Computed values

| Compound | Theory | ΔE(VB1–VB2) [eV] |
|---|---|---|
| pachnolite (NaCaAlF6·H2O) | DFT-r2SCAN | 0.00 |